Simulation summary

Calculations on CaSnTe2 (Cmcm, No. 63) with r2SCAN+rVV10 yield a mean atomic volume of 32.3 Å³/atom. Calculations on K2NaBiO4 (P2/c, No. 13) with r2SCAN+rVV10 yield a heat of formation of -1.53 eV atom⁻¹. Calculations on K3H(CO3) (R-3c, No. 167) with r2SCAN+rVV10 yield a calculated E_gap of 4.71 eV. With RPBE, we obtain for the (001) surface of BaCaZn (P4/nmm) a RPBE molecular adsorption energy of N2 of -0.40 eV. Calculations on the (001) facet of (H3O)Cd(HCl)I2Cl (C2/m, No. 12) with HSE06, as a correction to r2SCAN+rVV10 yield an ionization energy I from DFT-HSE06 of 9.26 eV and an electron affinity χ of the lowest-energy surface calculated with HSE06 of 5.84 eV. Calculations on the (11-1) facet of W2Re3O2N8H5 (P1, No. 1) with r2SCAN+rVV10 (remark: may be polar) yield a surface energy of 2.26 J/m2. Calculations on ThBPO3N2 (P21/c, No. 14) with r2SCAN yield a heat of formation of -2.33 eV atom⁻¹. With r2SCAN, we obtain for Mn2Fe3As4 (P42/m, No. 84) a maximum local moment m_max of 3.18 Bohr magnetons, a saturation magnetization of 0.00 T, a spin polarization ratio at the Fermi energy (absolute value) of 0.00 % and a lowest energy among non-FM spin configurations, referenced to FM of -42 meV per magnetic atom. Calculations on the (10-1) facet of C12As4N12BrF31 (P1, No. 1) with r2SCAN+rVV10 yield a surface energy of 0.11 J/m2. With r2SCAN+U, we obtain for YCuO3 (P-4m2, No. 115) a heat of formation of -2.20 eV atom⁻¹. With r2SCAN, we obtain for Bi6Al5IrTe6O36 (P321, No. 150) a heat of formation of -1.73 eV atom⁻¹. With learned potential, on a structure that it relaxed and DFT didn't, we obtain for the (001) facet of Sc2BC2 (I4/mmm, No. 139) a machine-learning force field (MLFF) adsorption energy ΔE_ads of H at a geometry relaxed only with the MLFF of 0.10 eV, an E_ads of CO (MLIP energy and geometry, no DFT relaxation) of -1.87 eV and an E_ads(H) − E_ads(CO) (ML potential energies and geometry, not DFT-relaxed) of 1.97 eV. With r2SCAN, we obtain for the (310) surface of NdAlO3 (I4/mcm) a surface energy of 1.75 J/m2. With r2SCAN, we obtain for LiRh2O4 (P21/c) a heat of formation of -1.24 eV atom⁻¹. Calculations on Mg26Cd9SnTe36 (P-4m2, No. 115) with HSEsol yield a calculated SOC-corrected band gap of 1.53 eV, a crystallographic density Dx of 4.37 g/cm^3 and an energy above the lowest-energy combination of other phases of 17 meV atom⁻¹. With r2SCAN, we obtain for Bi12HfO20 (R3) a crystallographic density Dx of 8.65 g/cm^3, an energy above the lowest-energy combination of other phases of 62 meV atom⁻¹ and an energy of cohesion of 4.20 eV atom⁻¹. Calculations on SrAgSF (P4/nmm, No. 129) with r2SCAN+rVV10 yield a net magnetization of 0.00 Bohr magnetons per atom. With r2SCAN, we obtain for the (12-32) facet of Sc2CuAl3 (R-3m, No. 166) a work function φ of 3.84 eV. Calculations on In8Al8SbAs15 (P2221) with HSE06 yield a calculated E_gap of 1.33 eV. With RPBE, we obtain for MgGeV2O8 (C2/m, No. 12) (compare: mixture) a RPBE equilibrium volume of 12.65 Å³/atom and an energy of formation E_f at the RPBE level of -2.106 eV atom⁻¹. With r2SCAN, we obtain for α-NaFeO2-type SrHfN2 (R-3m) a net magnetization of 0.00 Bohr magnetons per atom. With r2SCAN+U, we obtain for BaNiO2 (Cmcm, No. 63) a crystallographic density Dx of 6.03 g/cm^3 and an energy above the lowest-energy combination of other phases of 22 meV atom⁻¹. With r2SCAN+U+rVV10, we obtain for Co2TaSbO6 (R3, No. 146) a mean atomic volume of 11.6 Å³/atom. Calculations on the (101) surface of La4GeN3 (P21/m) with r2SCAN (remark: on (101), N next to La, H to La and N) yield a dissociation barrier of adsorbed NH3 (r2SCAN) of 0.42 eV and a transition-state energy ETS for dissociative adsorption of NH3 (r²SCAN) of -0.25 eV. With r2SCAN, we obtain for Mn2Co2PdSb2 (P-4m2, No. 115) a heat of formation of -0.23 eV atom⁻¹. Calculations on the (10-11) surface of HfNb3O6 (R-3) with r2SCAN (remark: on (10−11), C next to Hf, H to O) yield a CH4 dissociation barrier starting from the gas-phase molecule at the r2SCAN level of 0.76 eV, a dissociation barrier of adsorbed CH4 (r2SCAN) of 1.12 eV, a transition-state energy ETS for dissociative adsorption of CH4 (r²SCAN) of 0.76 eV and a r2SCAN dissociative adsorption energy of CH4 (adjacent fragments) of -0.04 eV. With HSE06, we obtain for ZnAlSbTe (Pmn21) a calculated direct gap Eg^dir of 2.21 eV. With r2SCAN, we obtain for a neutral oxygen vacancy in BaSrPdTiO6 (F-43m, No. 216) (under oxygen-rich conditions) an energy of formation of 1.80 eV. With r2SCAN+rVV10, we obtain for PuO2(SO4) (C2/m) a bulk modulus B of 30 GPa. Calculations on VO(AsO4) (P4/n) with r2SCAN+D4 yield a bulk modulus B of 46 GPa. With r2SCAN, we obtain for La2NdCuAl2O9 (P2/c, No. 13) a heat of formation of -3.15 eV atom⁻¹. With r2SCAN+rVV10, we obtain for CaAgMg2GaTe5 (C2221) a bulk modulus B of 38 GPa.